We ran PBE on the (0001) surface plane of W-Pb compound WPb2 in P6_222 (7.6 Å film) and found that its mean nearest-neighbour distance is 2.906 angstrom, its film thickness measured between the outermost atomic centers is 5.589 angstrom and its shortest interatomic distance d_min is 2.729 angstrom.